Calculated properties

HSE06 predicts that MoTe3S8 (space group R-3m, rhombohedral) (remark: doubtful: it includes the strain energy of another functional's geometry) has a mixing energy relative to TeS2 and MoS2 in the R-3m structure of -2.272 meV atom⁻¹.
r2SCAN predicts that MoTeS4 (space group P2/m) (remark: doubtful: it includes the strain energy of another functional's geometry) has a mixing energy relative to TeS2 and MoS2 in the R-3m structure of 7.773 meV atom⁻¹.